Simulation summary

[r2SCAN + Boltzmann transport with a constant mean free path] BaAg5 (P6/mmm), geometry optimized at the r²SCAN level (remark: not checked against measurements): relative resistivity change in a transverse magnetic field (orbital effect, averaged over three axes, B times mean free path of 100 T nm) = 4.0 %, relative resistivity change in a transverse magnetic field (orbital effect, averaged over three axes, B times mean free path of 1000 T nm) = 73 %, relative resistivity change from orbital motion in a longitudinal magnetic field, averaged over three axes at Bℓ = 100 T nm = 2.0 %, relative resistivity change from orbital motion in a longitudinal magnetic field, averaged over three axes at Bℓ = 1000 T nm = 32 %
[HSE06 + Boltzmann transport with a constant mean free path] Li5Tl2 (R-3m), geometry optimized at the r²SCAN level (remark: not checked against measurements): relative resistivity change in a transverse magnetic field (orbital effect, averaged over three axes, B times mean free path of 100 T nm) = 1.3 %, relative resistivity change in a transverse magnetic field (orbital effect, averaged over three axes, B times mean free path of 1000 T nm) = 38 %, relative resistivity change from orbital motion in a longitudinal magnetic field, averaged over three axes at Bℓ = 100 T nm = 0.51 %, relative resistivity change from orbital motion in a longitudinal magnetic field, averaged over three axes at Bℓ = 1000 T nm = 16 %